Compound; Case; Theory; Result
gaseous ZrF3(NMe2)⁺; doublet, cation of: (dimethylamido)trifluorozirconium; ωB97X-D3(BJ); "Zr-F distance (center to ligand) 1.871 Å; Zr-N distance 2.221 Å; smallest F-Zr-F angle 113 degrees; largest F-Zr-F angle 115 degrees; smallest F-Zr-N angle 103 degrees; largest F-Zr-N angle 104 degrees"
gas-phase reaction ZrF₄ + N₂H₄ → Zr(NH₂NH)F₃ + HF; -; ωB97X-D3(BJ); "Zr-F distance (reacting bond in the first reactant) 1.90 Å; Zr-F Mayer bond order (reacting bond in the first reactant) 0.92; Hirshfeld charge on the Zr in the first reactant 1.06 e; H-N distance (reacting bond in the second reactant) 1.02 Å; H-N Mayer bond order (reacting bond in the second reactant) 0.99"